Ir2Rh (space group Immm, #71)
functional: PBEsol
density of states within about 0.2 eV of the Fermi level: 0.961 states/eV per atom
mean Fermi velocity: 5.641 10⁵ m/s
Drude plasma energy (mean over directions): 8.678 eV
resistivity times mean free path, ρλ (mean over directions): 4.540 10⁻¹⁶ Ω m²